Simulation summary

Compound	Case	Method	Remark	Result
TiO2:Mg,W (rutile, 1 Mg_Ti + 1 W_Ti in 16 f.u.)	most stable configuration found, relaxed to zero stress, Fmm2 symmetry	PBEsol	not checked against measurements	lowest zone-center optical phonon (48-atom cell, no LO-TO splitting) 34 cm-1; highest zone-center optical phonon (48-atom cell, no LO-TO splitting) 857 cm-1
perovskite-type SrHfO3 with 2 Na on the Sr sublattice and 1 vacancy on the O sublattice per 8 formula units	min-energy config. found, stress = 0, SG Pm	PBEsol	not checked against measurements	lowest zone-center optical phonon (39-atom cell, no LO-TO splitting) 56 cm-1; highest zone-center optical phonon (39-atom cell, no LO-TO splitting) 878 cm-1
anatase TiO2 with 4 P for Ti and 1 Ti vacancy in 16 formula units	lowest arrangement found, stress-free, space group P1	PBEsol	not checked against measurements	lowest zone-center optical phonon (47-atom cell, no LO-TO splitting) 62 cm-1; highest zone-center optical phonon (47-atom cell, no LO-TO splitting) 1232 cm-1
rock-salt MgO with 1 Ti for Mg and 2 Li for Mg in 16 formula units	lowest arrangement found, stress-free, space group I4/mmm	PBEsol	not checked against measurements	lowest zone-center optical phonon (32-atom cell, no LO-TO splitting) 204 cm-1; highest zone-center optical phonon (32-atom cell, no LO-TO splitting) 652 cm-1
TiO2/SnO2 superlattice (anatase structure, (001) orientation)	2 cation layers alternating with 1, no applied stress, I41/amd space group	PBEsol	not checked against measurements	lowest zone-center optical phonon (36-atom cell, no LO-TO splitting) 46 cm-1; highest zone-center optical phonon (36-atom cell, no LO-TO splitting) 796 cm-1